Relaxed structures from a DFT study of Si on P's site at the Al core of the 30° Shockley partial in AlP (F-43m)

They can include metastable forms and reference structures, such as a clean host or a free molecule. Learned potentials proposed many of the starting structures, and made any amorphous part.

The defect in the dipole's cell (Al288P287Si, charge -1), relaxed in r2SCAN:
576
Lattice="20.7067 -18.9869 0.9243 19.6401 18.9869 -0.847 0 0 15.4947" pbc="T T T"
P 12.064 9.077 -0.364
Al 27.739 9.869 -0.306
P 16.597 5.922 -0.2
P 23.318 5.914 -0.173
Al 18.84 6.705 -0.169
Al 25.549 6.7 -0.227
P 18.813 9.075 -0.182
P 25.516 9.071 -0.23
Al 14.313 9.871 -0.247
Al 21.05 9.86 -0.178
P 14.342 12.243 -0.222
Al 23.283 13.018 -0.173
Al 23.39 3.542 -0.119
P 21.053 12.232 -0.143
Al 16.587 13.032 -0.149
P 16.664 15.404 -0.06
P 23.308 15.39 -0.099
Al 14.693 0.402 0.037
Al 21.28 0.384 0.023
Al 18.907 16.205 -0.04
P 12.53 -0.446 0.126
Al 25.955 -2.765 0.207
Si 30.572 -3.456 0.329
Al 12.554 -2.82 0.272
Al 10.357 -6.079 0.449
Al 30.544 -5.86 0.451
P 10.394 -3.753 0.454
P 8.098 -6.761 0.571
Al 5.881 -2.794 0.683
Al 32.834 -2.718 0.802
P 5.931 -0.411 0.816
Al 3.773 0.429 0.922
P 39.811 -0.405 1.027
Al 37.586 0.392 1.09
P 33.036 -0.349 1.201
P 4.086 2.784 1.16
Al 6.361 3.554 1.224
P 6.418 5.923 1.324
Al 33.311 3.609 1.417
P 33.349 5.976 1.456
Al 8.679 6.691 1.497
P 9.252 -0.592 1.613
P 11.028 2.713 1.606
P 31.085 2.916 1.571
P 13.214 5.915 1.647
Al 28.882 6.757 1.598
P 28.866 9.119 1.615
Al 10.946 9.897 1.559
Al 13.268 3.547 1.719
P 26.669 5.929 1.703
Al 15.461 6.708 1.724
P 15.446 9.078 1.701
Al 24.4 9.857 1.716
P 24.395 12.227 1.747
P 17.794 2.759 1.822
P 24.509 2.757 1.822
Al 20.032 3.546 1.832
Al 26.732 3.552 1.756
P 19.963 5.915 1.774
Al 22.199 6.701 1.763
P 22.168 9.072 1.754
Al 17.689 9.867 1.753
P 17.707 12.238 1.789
Al 19.944 13.029 1.804
P 28.988 -0.4 1.859
Al 24.65 0.384 1.928
P 20.004 15.402 1.889
Al 22.237 16.206 1.865
P 15.719 -0.4 2.027
P 22.42 -0.407 1.963
Al 11.358 0.385 1.981
Al 17.942 0.394 1.978
P 18.09 -16.216 2.129
Al 20.32 -15.417 2.09
P 20.323 -3.56 2.1
Al 15.849 -2.769 2.131
Al 22.561 -2.775 2.101
P 20.389 -13.044 2.166
Al 22.629 -12.254 2.174
Al 15.934 -12.239 2.225
P 15.939 -9.869 2.249
P 22.653 -9.881 2.2
Al 18.171 -9.086 2.204
Al 24.899 -9.091 2.24
P 18.149 -6.715 2.187
P 24.891 -6.721 2.212
Al 20.385 -5.929 2.168
P 13.631 -3.572 2.231
P 27.069 -3.549 2.199
Al 29.332 -2.737 2.216
Al 31.066 0.629 2.16
Al 13.673 -5.945 2.269
Al 27.143 -5.917 2.267
Al 9.223 -2.896 2.305
P 29.408 -9.913 2.378
Al 11.466 -9.111 2.378
P 11.452 -6.747 2.409
P 31.672 -6.721 2.429
Al 6.98 -5.979 2.518
Al 33.917 -5.93 2.629
P 6.998 -3.613 2.57
Al 7.241 0.398 2.624
P 34.005 -3.56 2.724
Al 36.254 -2.785 2.817
P 2.748 -0.404 2.869
Al 0.534 0.404 2.926
P 36.475 -0.413 3.01
Al 34.254 0.375 3.111
P 7.542 2.718 3.144
P 34.395 2.768 3.325
Al 32.236 6.743 3.412
Al 9.823 3.464 3.478
Al 30.029 3.674 3.54
P 9.818 5.855 3.462
P 29.99 6.029 3.529
P 12.069 9.068 3.517
Al 12.065 6.689 3.565
Al 25.552 6.712 3.643
P 25.523 9.084 3.642
Al 14.315 9.872 3.629
Al 27.749 9.883 3.564
P 14.404 2.752 3.695
P 27.845 2.773 3.691
Al 16.655 3.544 3.742
P 16.593 5.913 3.675
P 23.323 5.919 3.698
Al 18.836 6.702 3.705
P 18.815 9.074 3.691
Al 21.053 9.863 3.695
P 14.338 12.246 3.653
P 21.065 12.238 3.73
Al 16.584 13.03 3.729
Al 23.298 13.03 3.699
Al 27.958 0.383 3.817
P 21.16 2.756 3.777
Al 23.389 3.546 3.751
P 16.654 15.401 3.827
P 23.357 15.409 3.773
Al 18.894 16.204 3.84
P 19.083 -0.404 3.908
P 25.733 -0.403 3.9
Al 14.537 0.393 3.931
Al 21.303 0.387 3.888
P 21.431 -16.209 4.021
Al 23.677 -15.411 4.029
Al 19.201 -2.772 4.029
P 12.277 -0.409 4.047
Al 16.974 -15.421 4.081
P 17.039 -13.042 4.148
P 23.751 -13.04 4.113
Al 19.27 -12.251 4.111
P 19.287 -9.877 4.139
Al 21.526 -9.089 4.133
P 21.509 -6.718 4.114
Al 17.031 -5.934 4.126
Al 23.754 -5.932 4.134
P 16.976 -3.565 4.063
P 23.682 -3.563 4.066
Al 25.925 -2.767 4.093
Al 26.001 -12.251 4.175
P 26.035 -9.876 4.19
Al 14.824 -9.094 4.198
P 14.804 -6.726 4.189
P 28.3 -6.693 4.235
P 30.573 -3.457 4.246
Al 12.49 -2.775 4.151
P 12.599 -9.885 4.284
Al 28.289 -9.077 4.288
Al 10.304 -5.919 4.33
Al 30.554 -5.852 4.32
P 10.256 -3.51 4.342
P 8.092 -6.735 4.443
Al 5.956 -2.79 4.551
P 6.225 -0.413 4.641
Al 32.863 -2.755 4.653
Al 3.958 0.397 4.768
Al 31.126 0.638 4.755
P 39.752 -0.406 4.914
Al 37.534 0.396 4.982
P 4.118 2.767 5.025
P 33.197 -0.427 5.075
Al 6.381 3.545 5.08
P 6.428 5.92 5.185
Al 33.334 3.62 5.285
P 33.356 5.984 5.334
Al 8.685 6.693 5.363
Al 10.944 9.905 5.423
P 10.983 2.684 5.506
P 31.126 2.899 5.454
P 13.204 5.895 5.527
Al 28.876 6.766 5.479
P 28.864 9.126 5.49
Al 13.246 3.52 5.604
Al 26.718 3.563 5.611
P 19.965 5.915 5.646
P 26.663 5.937 5.576
Al 15.455 6.697 5.598
Al 22.2 6.7 5.635
P 15.445 9.07 5.574
P 22.168 9.07 5.627
Al 17.69 9.861 5.626
Al 24.399 9.853 5.589
P 24.391 12.222 5.625
P 29.178 -0.353 5.747
P 17.799 2.759 5.692
P 24.498 2.761 5.694
Al 20.035 3.546 5.704
P 17.711 12.233 5.66
Al 19.948 13.028 5.674
Al 22.244 16.211 5.725
P 15.736 -0.407 5.837
P 22.396 -0.408 5.848
Al 17.953 0.393 5.819
Al 24.616 0.389 5.815
P 20.011 15.401 5.754
P 18.079 -16.214 6.005
Al 20.312 -15.414 5.966
P 20.387 -13.041 6.041
Al 22.626 -12.244 6.048
Al 20.383 -5.93 6.046
P 20.315 -3.561 5.983
Al 15.849 -2.775 5.987
Al 22.55 -2.774 5.983
Al 15.94 -12.235 6.1
P 15.941 -9.866 6.13
P 22.656 -9.872 6.073
Al 18.172 -9.085 6.081
Al 24.904 -9.083 6.116
P 18.147 -6.715 6.067
P 24.9 -6.71 6.086
Al 13.676 -5.951 6.125
Al 27.152 -5.907 6.148
P 13.632 -3.581 6.062
P 27.116 -3.533 6.056
Al 29.372 -2.698 6.101
Al 11.235 0.376 6.066
P 29.41 -9.908 6.248
Al 11.465 -9.115 6.219
P 11.454 -6.753 6.214
P 31.666 -6.697 6.298
Al 6.976 -5.99 6.404
Al 9.196 -2.89 6.405
Al 33.923 -5.933 6.511
P 6.976 -3.628 6.482
P 33.972 -3.56 6.615
Al 36.236 -2.776 6.693
P 2.773 -0.397 6.673
Al 7.117 0.42 6.713
Al 0.552 0.404 6.755
P 36.428 -0.404 6.919
Al 34.201 0.41 7.041
P 7.504 2.754 7.041
P 9.205 -0.582 7.085
P 34.394 2.786 7.206
P 9.81 5.872 7.337
Al 32.229 6.755 7.285
Al 9.8 3.485 7.367
Al 30.007 3.632 7.388
P 29.994 5.999 7.393
Al 12.061 6.698 7.436
P 12.066 9.081 7.383
Al 27.739 9.87 7.441
P 27.819 2.785 7.548
P 16.599 5.921 7.547
Al 25.546 6.705 7.52
P 25.515 9.075 7.518
Al 14.318 9.869 7.501
P 14.345 12.242 7.527
Al 27.987 0.416 7.63
P 14.43 2.753 7.564
Al 23.386 3.545 7.628
Al 16.667 3.555 7.612
P 23.316 5.916 7.574
Al 18.841 6.704 7.578
P 18.815 9.073 7.565
Al 21.052 9.859 7.569
P 21.055 12.23 7.604
Al 16.592 13.03 7.599
Al 23.285 13.018 7.574
P 23.312 15.39 7.648
P 25.762 -0.395 7.743
P 21.155 2.755 7.654
P 16.66 15.402 7.688
Al 18.907 16.206 7.707
P 19.046 -0.401 7.789
Al 14.694 0.4 7.784
Al 21.275 0.386 7.77
P 21.438 -16.209 7.886
Al 23.685 -15.412 7.889
P 16.954 -3.559 7.939
P 23.701 -3.558 7.931
Al 19.183 -2.769 7.904
P 12.531 -0.446 7.874
Al 16.978 -15.42 7.961
P 17.04 -13.042 8.024
P 23.753 -13.041 7.978
Al 19.272 -12.251 7.987
Al 26.006 -12.261 8.043
P 19.292 -9.877 8.013
Al 21.53 -9.088 8.009
P 21.515 -6.716 7.987
Al 17.019 -5.93 8.001
Al 23.759 -5.928 8.009
Al 12.554 -2.821 8.02
Al 25.948 -2.759 7.958
P 26.035 -9.883 8.062
Al 14.813 -9.088 8.073
P 14.787 -6.716 8.066
P 28.295 -6.701 8.113
P 30.56 -3.471 8.103
P 12.579 -9.861 8.159
Al 28.287 -9.086 8.164
Al 10.357 -6.079 8.196
Al 30.545 -5.864 8.204
P 10.394 -3.753 8.201
P 8.098 -6.76 8.318
Al 5.884 -2.793 8.43
Al 32.829 -2.726 8.547
P 5.932 -0.41 8.563
Al 3.775 0.431 8.669
P 39.808 -0.404 8.775
Al 37.582 0.392 8.84
P 33.002 -0.368 8.931
P 4.087 2.786 8.907
Al 6.362 3.556 8.971
P 6.419 5.927 9.071
Al 33.31 3.61 9.165
P 33.348 5.977 9.203
Al 8.681 6.693 9.245
P 31.082 2.92 9.315
Al 28.881 6.758 9.344
Al 10.943 9.904 9.299
P 9.253 -0.592 9.36
P 11.028 2.712 9.353
P 13.216 5.911 9.391
P 26.667 5.933 9.449
P 15.449 9.077 9.448
P 28.866 9.12 9.362
Al 13.27 3.544 9.466
Al 26.727 3.558 9.5
P 19.963 5.915 9.523
Al 15.463 6.706 9.471
Al 22.199 6.701 9.512
P 22.169 9.072 9.503
Al 17.692 9.864 9.5
Al 24.4 9.858 9.464
P 17.71 12.236 9.535
P 24.395 12.228 9.495
P 28.997 -0.416 9.588
P 17.794 2.759 9.571
P 24.505 2.759 9.568
Al 20.031 3.546 9.581
Al 19.948 13.028 9.551
P 20.01 15.401 9.632
Al 22.241 16.206 9.61
P 22.414 -0.406 9.707
Al 11.358 0.384 9.729
Al 17.941 0.394 9.727
Al 24.641 0.387 9.674
Al 20.321 -15.417 9.838
P 20.318 -3.561 9.845
Al 22.554 -2.774 9.846
P 15.718 -0.401 9.775
P 18.09 -16.217 9.877
P 20.39 -13.044 9.914
Al 22.63 -12.253 9.921
P 22.654 -9.88 9.947
P 18.148 -6.716 9.934
Al 20.384 -5.93 9.916
P 27.09 -3.554 9.931
Al 15.848 -2.77 9.88
Al 31.058 0.642 9.921
Al 15.934 -12.24 9.973
P 15.939 -9.87 9.997
Al 18.171 -9.087 9.951
Al 24.901 -9.091 9.99
P 24.892 -6.72 9.96
Al 13.672 -5.945 10.017
Al 27.141 -5.922 10.03
P 13.63 -3.572 9.978
Al 29.34 -2.734 9.967
P 29.408 -9.908 10.126
Al 11.465 -9.11 10.125
Al 9.224 -2.897 10.053
P 11.451 -6.746 10.157
P 31.666 -6.696 10.173
Al 6.98 -5.979 10.266
P 6.999 -3.613 10.318
Al 33.925 -5.933 10.38
Al 7.241 0.397 10.372
P 33.979 -3.562 10.471
Al 36.246 -2.784 10.557
P 2.749 -0.404 10.615
Al 0.534 0.404 10.673
P 36.46 -0.414 10.755
Al 34.232 0.358 10.862
P 7.542 2.718 10.891
P 34.388 2.755 11.068
Al 9.824 3.463 11.225
P 9.818 5.854 11.208
Al 32.234 6.744 11.16
P 12.07 9.065 11.25
Al 30.027 3.675 11.288
P 29.988 6.03 11.276
Al 12.065 6.687 11.305
Al 27.749 9.883 11.313
P 14.404 2.751 11.443
P 27.843 2.77 11.424
P 16.593 5.913 11.423
P 23.323 5.919 11.446
Al 25.552 6.712 11.392
P 18.815 9.073 11.439
P 25.522 9.084 11.39
Al 14.314 9.872 11.374
Al 21.053 9.863 11.444
P 14.338 12.246 11.402
Al 23.298 13.03 11.448
P 21.16 2.756 11.525
Al 16.655 3.544 11.49
Al 23.388 3.546 11.5
Al 18.836 6.702 11.454
P 21.065 12.238 11.478
Al 16.585 13.029 11.473
P 23.358 15.409 11.52
P 25.725 -0.407 11.637
Al 21.302 0.387 11.637
Al 27.948 0.381 11.553
P 16.661 15.401 11.558
Al 18.898 16.203 11.578
P 19.082 -0.405 11.656
Al 14.537 0.393 11.679
P 21.432 -16.209 11.768
Al 16.968 -15.427 11.827
Al 23.677 -15.411 11.776
P 16.975 -3.565 11.811
P 23.682 -3.565 11.801
Al 19.201 -2.773 11.777
Al 25.926 -2.771 11.837
P 12.277 -0.41 11.795
P 17.036 -13.047 11.895
P 23.75 -13.04 11.861
Al 19.268 -12.254 11.858
Al 26.001 -12.252 11.924
P 19.286 -9.88 11.885
P 26.035 -9.877 11.939
Al 14.824 -9.094 11.945
Al 21.525 -9.091 11.881
P 14.803 -6.726 11.937
P 21.508 -6.72 11.86
Al 17.031 -5.934 11.874
Al 23.753 -5.934 11.885
P 30.563 -3.453 11.946
Al 12.49 -2.776 11.9
P 12.598 -9.884 12.031
Al 28.288 -9.08 12.042
P 28.299 -6.695 11.989
Al 10.304 -5.919 12.078
Al 30.55 -5.85 12.085
P 10.256 -3.51 12.09
P 8.092 -6.736 12.191
Al 5.956 -2.79 12.299
Al 32.852 -2.757 12.425
P 6.225 -0.414 12.388
Al 3.958 0.396 12.515
Al 31.109 0.638 12.515
P 39.749 -0.407 12.657
Al 37.529 0.395 12.729
P 33.182 -0.427 12.832
P 4.118 2.765 12.772
Al 6.38 3.542 12.827
P 6.426 5.915 12.933
Al 33.331 3.618 13.029
P 33.355 5.983 13.08
Al 8.683 6.69 13.11
P 31.123 2.901 13.201
Al 28.877 6.765 13.227
P 28.864 9.125 13.237
Al 10.948 9.894 13.16
P 10.983 2.684 13.253
P 13.202 5.896 13.271
P 26.665 5.932 13.321
Al 15.453 6.699 13.345
P 15.442 9.071 13.321
Al 24.399 9.852 13.338
P 17.8 2.759 13.441
P 24.5 2.757 13.44
Al 13.245 3.522 13.351
Al 26.723 3.555 13.356
P 19.965 5.915 13.395
Al 22.201 6.699 13.384
P 22.167 9.07 13.376
Al 17.687 9.863 13.373
P 17.708 12.234 13.406
P 24.39 12.221 13.373
Al 19.946 13.029 13.421
P 29.151 -0.342 13.468
Al 20.036 3.545 13.453
P 20.009 15.402 13.498
Al 22.242 16.21 13.471
P 15.737 -0.407 13.585
P 22.398 -0.41 13.594
Al 17.954 0.393 13.569
Al 24.619 0.384 13.562
P 18.077 -16.215 13.75
Al 20.31 -15.416 13.712
P 20.319 -3.562 13.728
Al 15.85 -2.775 13.735
Al 22.556 -2.777 13.727
P 20.384 -13.042 13.787
Al 15.94 -12.236 13.847
Al 22.624 -12.246 13.795
P 22.653 -9.875 13.82
Al 18.172 -9.085 13.828
P 18.147 -6.715 13.814
P 24.898 -6.713 13.832
Al 20.384 -5.931 13.793
P 13.633 -3.581 13.81
P 27.098 -3.533 13.783
Al 29.363 -2.691 13.838
Al 11.235 0.376 13.814
P 15.94 -9.866 13.877
Al 24.9 -9.085 13.865
Al 13.677 -5.951 13.873
Al 27.151 -5.905 13.907
P 29.409 -9.915 13.997
Al 11.465 -9.115 13.967
P 11.454 -6.753 13.962
P 31.671 -6.726 14.036
Al 6.975 -5.99 14.152
P 6.975 -3.628 14.231
Al 9.195 -2.891 14.153
Al 33.914 -5.927 14.259
P 34.003 -3.559 14.357
Al 36.249 -2.781 14.427
P 2.772 -0.397 14.419
Al 0.55 0.403 14.5
Al 7.116 0.418 14.461
P 36.43 -0.406 14.664
P 9.205 -0.582 14.832
Al 34.206 0.414 14.796
P 7.503 2.753 14.788
P 34.395 2.791 14.949
Al 32.229 6.753 15.033
Al 9.8 3.484 15.114
Al 30.007 3.63 15.141
P 9.81 5.869 15.085
P 29.995 5.998 15.141
Al 12.06 6.698 15.183
P 14.429 2.756 15.312
P 27.82 2.783 15.296
Al 27.991 0.411 15.382
P 21.158 2.753 15.402
Al 16.666 3.557 15.359
P 19.049 -0.401 15.537
P 25.764 -0.398 15.49
P 21.435 -16.212 15.632
Al 23.682 -15.417 15.636
Al 16.978 -15.417 15.707
P 23.748 -13.047 15.725
Al 19.272 -12.25 15.734
P 21.515 -6.717 15.735
Al 17.02 -5.93 15.749
P 16.957 -3.558 15.687
P 23.703 -3.558 15.677
Al 19.188 -2.77 15.652
P 17.041 -13.04 15.771
Al 26 -12.269 15.79
P 19.291 -9.877 15.76
P 26.026 -9.897 15.809
Al 14.813 -9.088 15.82
Al 21.529 -9.088 15.756
P 14.788 -6.716 15.814
Al 23.76 -5.928 15.756
P 12.579 -9.862 15.906
Al 28.275 -9.095 15.91
P 28.288 -6.727 15.857
